{"compound": "ordered ZnTe0.125Se0.875", "space_group": "#216", "method": "derived from HSE06 and from an estimate of the branch point (r2SCAN)", "shifted branch-point energy relative to the conduction band minimum [eV]": -0.774}
{"compound": "hexagonal InGaO3", "space_group": "P63/mmc", "method": "derived from HSE06 and from an estimate of the branch point (r2SCAN)", "shifted branch-point energy relative to the conduction band minimum [eV]": 0.142}
{"compound": "Ba3Sn2O7", "space_group": "I4/mmm", "method": "derived from HSE06 and from an estimate of the branch point (r2SCAN)", "shifted branch-point energy relative to the conduction band minimum [eV]": -0.372}
{"compound": "PbGa2O4", "space_group": "#40", "method": "derived from HSE06 and from an estimate of the branch point (r2SCAN)", "shifted branch-point energy relative to the conduction band minimum [eV]": -2.038}